Relaxed structures from a DFT study of these cases:
- the Ti-O pair (Ti on Al's site and interstitial O) in RuAl (Pm-3m); CsCl type structure, 108-site supercell
- Ti on Al's site in RuAl (Pm-3m); CsCl type structure, 108-site supercell
- interstitial O in RuAl (Pm-3m); CsCl type structure, 108-site supercell

They can include metastable forms, forms that only their symmetry keeps from distorting, and reference structures, such as a clean host or a free molecule. Many lattices were held, and may come from another functional. Learned potentials proposed many of the starting structures, and made any amorphous part.

A supercell with Ti in place of Al and interstitial O (53 Al, 1 O, 54 Ru and 1 Ti atoms), relaxed in r2SCAN:
109
Lattice="8.9484 0 8.9484 0 8.9484 8.9484 -8.9484 0 8.9484" pbc="T T T"
Al -1.476 1.491 4.427
Al 1.483 1.491 4.486
Ru -0.027 0.001 5.968
Ru -0.027 2.981 5.968
Ru 2.98 2.986 5.972
Ru 0 5.966 5.97
Al 1.49 4.475 7.445
Al -1.479 1.491 7.495
Al 1.481 1.491 7.453
Al 4.474 1.491 7.458
Al -1.487 4.479 7.472
Ti -4.474 1.491 7.745
Ru 2.975 2.99 8.935
Ru 0 5.966 8.94
Ru -5.988 3.006 9.01
Ru -2.96 3.006 9.01
Ru -0.001 2.986 8.953
Ru -2.98 5.964 8.953
Ru 2.98 5.967 8.953
Ru 0.001 8.945 8.953
Al 1.48 1.491 10.428
Al 4.474 1.491 10.369
Al 7.469 1.491 10.428
Al 1.474 4.491 10.425
Al 4.474 4.486 10.428
Al -1.474 7.44 10.425
Al -7.474 1.491 10.468
Al -4.474 1.491 10.52
Al -1.475 1.491 10.468
Al -4.474 4.491 10.468
Al -1.47 4.496 10.463
Al 1.47 7.435 10.463
Ru -0.005 2.991 11.933
Ru 2.951 3.014 11.89
Ru 5.997 3.014 11.89
Ru -2.975 5.961 11.933
Ru 0 5.966 11.948
Ru 2.975 5.97 11.933
Ru -2.951 8.917 11.89
Ru 0.005 8.94 11.933
Ru -5.972 2.989 11.952
Ru -2.976 2.989 11.952
Ru 2.976 8.942 11.952
Al 4.474 1.491 13.002
Al -4.474 1.491 13.436
Al -1.483 1.491 13.435
Al 1.476 1.491 13.375
Al -7.456 4.474 13.445
Al -4.474 4.483 13.435
Al -1.492 4.474 13.445
Al 1.483 4.483 13.417
Al 4.474 4.49 13.375
Al 7.465 4.483 13.417
Al -4.474 7.441 13.375
Al -1.483 7.449 13.417
Al 4.474 7.448 13.435
Al 1.492 7.458 13.445
O 4.474 1.491 14.773
Ru 0.027 0.001 14.917
Ru -2.98 2.986 14.92
Ru 0.027 2.981 14.917
Ru 2.962 3.004 14.91
Ru 5.987 3.004 14.91
Ru 2.984 5.938 14.917
Ru 5.964 5.938 14.917
Ru -5.964 5.993 14.917
Ru -2.984 5.993 14.917
Ru 0 5.966 14.919
Ru -2.962 8.927 14.91
Ru 2.98 8.945 14.92
Ru 5.969 8.945 14.92
Al -1.481 1.491 16.401
Al 1.479 1.491 16.443
Al -4.474 4.484 16.401
Al -1.49 4.475 16.393
Al 1.487 4.479 16.421
Al 4.474 4.487 16.443
Al -4.474 7.444 16.443
Al 4.474 7.447 16.401
Al -7.462 7.452 16.421
Al -1.487 7.452 16.421
Al 1.49 7.456 16.393
Al 7.458 7.456 16.393
Ru -2.975 2.99 17.884
Ru 0.001 2.986 17.902
Ru -2.98 5.967 17.902
Ru 0 5.966 17.888
Ru 2.98 5.964 17.902
Ru -0.001 8.945 17.902
Ru 2.975 8.941 17.884
Ru 5.973 8.941 17.884
Ru -5.988 8.926 17.959
Ru -2.96 8.926 17.959
Al -1.474 4.491 19.373
Al 1.47 4.496 19.412
Al -4.474 7.44 19.416
Al -1.47 7.435 19.412
Al 1.474 7.44 19.373
Al 4.474 7.445 19.377
Ru 2.951 8.917 20.838
Ru 0.005 2.991 20.881
Ru -2.975 5.97 20.881
Ru 0 5.966 20.896
Ru 2.975 5.961 20.881
Ru -2.976 8.942 20.9
Ru -0.005 8.94 20.881
Al 1.483 7.449 22.365
Al -1.492 7.458 22.394
Ru 2.962 8.927 23.859

A supercell with Ti in place of Al and interstitial O (53 Al, 1 O, 54 Ru and 1 Ti atoms), relaxed in r2SCAN:
109
Lattice="8.9484 0 8.9484 0 8.9484 8.9484 -8.9484 0 8.9484" pbc="T T T"
Al -1.474 1.533 4.468
Al 1.484 1.486 4.474
Ru -0.026 0.002 5.964
Ru 2.98 0.003 5.972
Ru 5.969 0.003 5.972
Ru -2.953 3.023 5.975
Ru 0.004 2.987 5.97
Ru 2.98 2.968 5.972
Ru -0.005 5.962 5.968
Ti -4.474 1.533 7.507
Al -1.487 1.502 7.464
Al 1.487 1.477 7.458
Al 4.474 1.486 7.466
Al -1.474 4.49 7.466
Al 1.479 4.465 7.467
Ru -8.946 0.001 8.948
Ru -0.002 0.001 8.948
Ru -0.002 2.977 8.947
Ru 2.979 2.988 8.94
Ru -2.978 5.958 8.939
Ru 0.002 5.972 8.948
Ru 2.985 0.001 8.973
Ru 5.963 0.001 8.973
Ru -2.967 3 8.969
Ru 2.981 5.964 8.953
Al -7.467 1.479 10.448
Al -4.474 1.483 10.442
Al -1.482 1.479 10.448
Al 1.481 1.509 10.43
Al 4.474 1.539 10.425
Al 7.467 1.509 10.43
Al -4.474 4.474 10.443
Al -1.469 4.475 10.438
Al 1.483 4.483 10.427
Al 4.474 4.483 10.436
Al -1.483 7.442 10.427
Al 1.479 7.46 10.449
Ru 2.949 -0.001 11.888
Ru 5.999 -0.001 11.888
Ru -5.97 2.971 11.926
Ru -2.978 2.971 11.926
Ru -0.005 2.99 11.929
Ru 2.963 3.011 11.912
Ru 5.985 3.011 11.912
Ru -2.96 5.936 11.91
Ru 0.006 5.961 11.93
Ru 2.977 5.978 11.929
Ru -0.026 8.947 11.933
Ru 2.976 8.947 11.926
Al -4.474 1.484 13.418
Al -1.484 1.486 13.422
Al 1.474 1.533 13.417
Al 4.474 1.802 13.427
Al -4.474 4.427 13.423
Al -7.459 4.464 13.427
Al -1.49 4.464 13.427
Al 1.48 4.489 13.416
Al 4.474 4.523 13.417
Al 7.468 4.489 13.416
Al -4.474 7.13 13.42
Al -1.473 7.41 13.416
Al 1.487 7.466 13.426
Al 4.474 7.465 13.422
Ru 0.026 0.002 14.912
Ru -2.98 2.968 14.92
Ru -0.004 2.987 14.919
Ru 2.953 3.023 14.924
Ru -5.986 5.939 14.937
Ru -2.963 5.939 14.937
Ru 0.005 5.962 14.916
Ru 2.98 5.978 14.918
Ru 5.969 5.978 14.918
Ru -2.944 8.942 14.93
Al -1.487 1.477 16.407
Al 1.487 1.502 16.412
Al -4.474 4.469 16.409
Al -1.479 4.465 16.415
Al 1.474 4.49 16.415
Al 4.474 4.484 16.408
Al -7.467 7.443 16.41
Al -4.474 7.427 16.421
Al -1.481 7.443 16.41
Al 1.489 7.471 16.405
Al 4.474 7.463 16.412
Al 7.459 7.471 16.405
Ru -2.979 2.988 17.888
Ru 0.003 2.977 17.895
Ru 2.967 3 17.918
Ru -2.981 5.964 17.902
Ru -0.002 5.972 17.896
Ru 2.978 5.958 17.888
Ru -5.981 8.935 17.896
Ru -2.967 8.935 17.896
Al -1.483 4.483 19.376
Al 1.469 4.475 19.386
Al 1.483 7.442 19.375
Al 4.474 7.408 19.37
Al -4.474 7.457 19.391
Al -1.479 7.46 19.398
Ru 0.005 2.99 20.877
Ru 2.96 5.936 20.859
Ru -2.977 5.978 20.877
Ru -0.006 5.961 20.878
Ru -2.976 8.947 20.874
Ru 0.026 8.947 20.882
O 4.474 8.936 22.344
Al 1.473 7.41 22.364
Al -1.487 7.466 22.375
Ru 2.944 8.942 23.878

A supercell with Ti in place of Al and interstitial O (53 Al, 1 O, 54 Ru and 1 Ti atoms), relaxed in r2SCAN:
109
Lattice="8.9484 0 8.9484 0 8.9484 8.9484 -8.9484 0 8.9484" pbc="T T T"
Ru -0.02 2.964 3.011
Al -1.495 1.481 4.476
Al 1.492 1.488 4.481
Ru -0.005 0.008 5.959
Ru 2.989 0.008 5.963
Ru 5.966 0 5.972
Ru -0.005 2.978 5.979
Ru 2.989 2.977 5.981
Ru -0.004 5.97 5.976
Ti -4.458 1.476 7.449
Al -1.491 1.489 7.468
Al 1.488 1.485 7.463
Al 4.477 1.489 7.472
Al -1.49 4.482 7.462
Al 1.49 4.476 7.464
Ru 5.965 0.001 8.949
Ru -0.007 2.978 8.948
Ru 2.989 2.977 8.944
Ru -5.979 0.004 8.96
Ru -5.943 2.96 8.96
Ru -2.987 2.996 8.96
Ru -0.004 5.97 8.952
Al -4.466 1.483 10.445
Al -1.484 1.489 10.434
Al 1.491 1.486 10.433
Al 4.474 1.492 10.426
Al -1.489 4.482 10.443
Al 1.495 4.47 10.43
Al 4.48 4.474 10.433
Al -1.495 7.46 10.426
Al 1.483 7.455 10.443
Al -7.462 1.478 10.483
Al 7.449 1.483 10.456
Al -4.461 4.479 10.483
Ru -2.985 0.002 11.925
Ru -0.003 0.006 11.937
Ru 2.988 0.009 11.938
Ru 5.963 0.002 11.927
Ru -2.978 2.977 11.933
Ru -0.003 2.981 11.919
Ru 2.988 2.978 11.92
Ru 5.957 2.978 11.938
Ru -2.976 5.968 11.935
Ru -0.003 5.969 11.919
Ru 2.985 5.968 11.919
Ru 5.96 5.968 11.937
Ru -0.003 8.941 11.935
Ru 2.988 8.944 11.933
Ru -5.943 2.96 11.958
Ru -5.947 5.985 11.959
Al -4.463 1.481 13.431
Al -1.502 1.482 13.412
Al 1.486 1.488 13.412
Al 4.484 1.482 13.418
Al -4.471 4.474 13.429
Al -1.499 4.471 13.416
Al 1.484 4.481 13.372
Al 4.477 4.48 13.412
Al 7.461 4.482 13.422
Al -4.464 7.461 13.424
Al -1.494 7.46 13.399
Al 1.495 7.465 13.416
Al 4.484 7.467 13.412
Al -7.453 4.47 13.471
Ru -2.991 2.977 14.911
Ru -0.021 2.963 14.885
Ru 2.991 2.975 14.877
Ru 5.986 2.992 14.898
Ru -5.961 5.971 14.927
Ru -2.991 5.97 14.907
Ru -0.023 5.989 14.881
Ru 3.003 5.987 14.885
Ru 5.972 5.969 14.91
Ru -2.967 8.933 14.902
Al 1.483 4.483 16.089
Al -1.497 1.483 16.392
Al 1.492 1.478 16.367
Al -4.467 4.477 16.412
Al -1.507 4.476 16.36
Al 4.488 4.473 16.367
Al -7.465 7.456 16.411
Al -4.472 7.456 16.417
Al -1.495 7.461 16.386
Al 1.49 7.473 16.36
Al 4.482 7.463 16.392
Al 7.457 7.457 16.419
Ru 0.002 0.023 17.897
Ru -2.958 2.984 17.895
Ru -0.039 2.952 17.898
O 1.472 4.494 17.897
Ru -5.96 5.973 17.897
Ru -2.958 5.966 17.896
Ru -0.04 6.005 17.898
Ru 3.014 6.004 17.898
Ru 5.942 5.963 17.897
Ru -2.966 8.932 17.908
Ru -0.001 8.923 17.896
Ru 2.981 8.924 17.895
Al -1.51 4.472 19.432
Al -4.472 7.45 19.383
Al -1.491 7.457 19.419
Al 1.493 7.475 19.432
Al 4.482 7.465 19.404
Al 1.491 4.475 19.706
Ru -0.019 5.984 20.908
Al -1.504 7.469 22.381
Al 1.483 7.453 22.371
Ru 2.974 8.928 23.846
Ru -0.003 8.943 23.859
